Calculated properties

* K3SSc3Se2Te3 in Cm, -0.8% strain applied along the [100] axis: r2SCAN maximum first-shell Sc–neighbour separation r_max 2.955 angstrom, mean lateral strain ε_lat 0.200 %
* Sc2InGaN4 in Cmmm, +1.2% biaxial strain in the (100) plane: r2SCAN maximum first-shell Sc–neighbour separation r_max 2.303 angstrom, strain component in the direction normal to (100) -0.525 %